Calculated properties

Formula	System	Theory	Remark	Activation barrier [eV]	Reverse barrier [eV]
otherwise clean Si (001)-2×1 surface with +3.0% in-plane lattice strain	reaction GeH3* → GeH2* + H* (decomposition of an adsorbed fragment; the group's H moves to a surface Si atom that is two bonds from its site, and its Ge atom bonds to a surface Si atom that is bonded to its site) at the two atoms of one dimer (Si-GeH3 and Si-H), 2.51 nm² cell	HSE06-D3(BJ)//r2SCAN+rVV10	r2SCAN+rVV10 missed its lab check on barriers; a bare dimer is flat rather than buckled in some state; on this stretched face a flat dimer may be lower; the path was followed in a higher electronic state	0.67	0.89